With r2SCAN on r2SCAN+rVV10 geometries, we obtain for a surface O atom (bonded to 3 Zr, and to Hf of the adsorbate; 0.8 Å below the adsorbate-free surface's top heavy atom) beside intact adsorbed Hf(NEtMe)4 on hydroxylated monoclinic ZrO2(-111) surface (4.5 bridging OH/nm²) (adsorbed at an areal density of 0.75/nm²) (remark: at best metastable, as a reacted form is lower; a bond of the surface opens) a Bader charge on O in the ground state of -1.36 e and a final-state Bader charge of O, including the core-hole charge of -0.84 e.
With r²SCAN, we obtain for the O atom (of those within 4 Å) whose 1s level changes most at an O vacancy (charge 0) in amorphous oxide of In and Zn in the atomic ratio 5:1 (remark: such values missed their lab check; a learned potential made the glass; most sites may ionize in a larger cell; some sites aren't minima in HSE06; some sites include a lasting rearrangement of the glass) a ¹⁷O C_Q magnitude (mean of the 8 sites with 3 In and 1 Zn neighbors) of 2.43 MHz and a mean ¹⁷O abs(C_Q), 4 sites bonded to 4 In of 2.35 MHz.
With r²SCAN, we obtain for interstitial H in Nb4N3 [I4/mmm] (most stable site, H next to 6 Nb) a minimum H-Nb distance of 2.11 Å and a shortest distance from H to any Nb site of the undistorted host lattice of 2.07 Å.
Calculations on the reaction Ir(CH2CHCH)(CO)3* → Ir(CO)3* + CH2CHCH* on Ir(211) with harmonic transition-state theory on optB88-vdW//rev-vdW-DF2 (remark: the same calculation in rev-vdW-DF2 missed its lab check on barriers) yield a log10 of the forward rate constant in s⁻¹ at 200 °C of 10.5, a log10 of the forward rate constant in s⁻¹ at 300 °C of 10.9, a log10 of the forward rate constant in s⁻¹ at 400 °C of 11.1 and a common logarithm of the rate constant of the back reaction in s⁻¹ per site, at 300 °C and unit coverages of -2.4.
Calculations on the reaction Mo((CH3)3CN)2(N(CH3)2)2* + H* → Mo((CH3)3CN)2(N(CH3)2)* + HN(CH3)2* on Si-terminated hexagonal MoSi2(10-11) with optB88-vdW//rev-vdW-DF2 (remark: this method puts whole depositions too far uphill) yield an energy of reaction with all species adsorbed separately of -1.35 eV.
Calculations on a N-on-O substitution complexed with an Al-on-Hf substitution in o-hafnium oxide [Pca21] (C1-symmetric defect at the 3-fold O site, q = +1) with PBEsol at r2SCAN's lattice yield a nitrogen–oxygen bond distance in the defect center of 1.410 Å and a ⟨d(Al–O)⟩ over 2 O neighbors of the defect Al of 1.848 Å.
Calculations on the band of the rock of CH3 bonded to O (6 modes per cell) at the reacting site after the step Hf-O-H* + Ti(OMe)4 → Hf-O-Ti(OMe)3* + MeOH (earlier: HfCl4 binds at O-H and loses Cl as HCl, then H2O replaces the grafted group's Cl with OH, releasing HCl (three times)) on α-cristobalite SiO2(101) with 4.9 single silanols per nm² (1.6 nm² cell) with PBEsol (remark: such values missed their lab check in r2SCAN+rVV10; the product may have lower forms) yield an intensity-weighted average harmonic wavenumber of 1117 1/cm.
With dielectric-dependent range-separated hybrid r2SCAN, we obtain for (Si_WV_S) pair in suspended monolayer 2H-WS2 a lowest-energy charge state for a mid-gap Fermi level of 0.00 e, a stable charge state, max. of 1 e and a lowest stable charge state of -1 e.